Simulation summary

Calculations on the elementary step RuCl2(CO)3* → RuCl(CO)3* + Cl* on Zn-covered Ru(0001) with 15.7 preadsorbed Zn atoms per nm² (slab cell with a surface area of 1.02 nm²) with rev-vdW-DF2 yield a Ru–Cl distance in the transition state, breaking bond of 3.09 Å, a magnitude of the imaginary frequency at the transition state in the rigid-slab approximation of 52 cm-1, a Bader charge on the adsorbate in the transition state (net) of -1.15 e and a zero-point energy correction to the forward activation energy of -0.04 eV.